Simulation summary

We ran LAK on r2SCAN geometries on a Ga atom (bonded to 4 O; 2.49 Å from the defect) at interstitial H (charge -1; as H on metal; nearest metals Ga at 1.7 Å, Zn at 1.8 Å, Ga at 2.5 Å, In at 2.9 Å and In at 3.2 Å) in amorphous InGaZnO4 (cooled at 3 K/ps) (remark: such values missed their lab check; a learned potential made the glass; usually not the lowest form at this charge) and found that its gallium-71 quadrupolar coupling C_Q is -19.5 MHz.